Simulation summary

crystal  space group  method  modulus of rigidity [GPa]  elastic modulus (E) [GPa]  measured
hexagonal CsHf8Sb4Te8  No. 187  r²SCAN+rVV10  12  29  -
orthorhombic TaNiAs  No. 62  r²SCAN  75  200  -
tetragonal AgAlI4  No. 112  r²SCAN+rVV10  5  14  -
Ta7InTe2  P4/mmm  r²SCAN+rVV10  24  66  -
cubic Hf15N16  No. 229  r²SCAN  173  427  -
monoclinic Ag2SnSe3  No. 9  r²SCAN  8  22  -
monoclinic CsBa4CuTa2Nb4O20  No. 6  r²SCAN  39  100  -
tetragonal Ni11CuIn2AlTe2  No. 107  r²SCAN  54  142  -
tetragonal CaCo2Ge2  No. 139  r²SCAN  68  162  -
trigonal CuTcO4  No. 152  r²SCAN  5  13  -
monoclinic Ca2PbBiMn5AlO16  No. 6  r²SCAN+U+rVV10  54  139  -
tetragonal BaSc2RuGe  No. 129  r²SCAN  32  81  -
type-VIII clathrate Sn  -  r²SCAN+rVV10  21  54  Sn (I41/amd): Young's modulus = 50 GPa (293 K, annealed); Sn (tetragonal, I41/amd): shear modulus = 18.4 GPa
trigonal KNb8O14  No. 164  r²SCAN  107  275  -
monoclinic NaGeNbO5  No. 14  r²SCAN  45  114  -
orthorhombic BaBi2Te4  No. 62  r²SCAN+rVV10  17  45  -
triclinic Bi6TiF22  No. 2  r²SCAN  25  60  -
GeSbTe2I  R-3m  r²SCAN+rVV10  17  42  -
cubic Sr3B2N4  No. 221  r²SCAN  38  97  -
tetragonal TiTaC  No. 109  r²SCAN  99  256  -
Ti4V2Ga2Ge4C3  C2/c  PBEsol  96  238  -
monoclinic Na7CuMo4O16  No. 10  r²SCAN  15  42  -
monoclinic Zr3NiSi3  No. 12  r²SCAN  96  241  -
beta-ZnB4O7  -  r²SCAN  137  346  -